Q: What does rev-vdW-DF2 give for surface decomposition of Ru(OH)* to Ru* + OH* over Ru(0001)?
A: The ruthenium-oxygen distance in the activated complex (bond being broken) is 3.20 angstrom, the imaginary frequency of the transition state (magnitude, rigid slab) is 65 cm⁻¹, the Q_ads^TS (Bader, net) is -0.48 e and the ZPE correction to the forward barrier is 0.00 eV.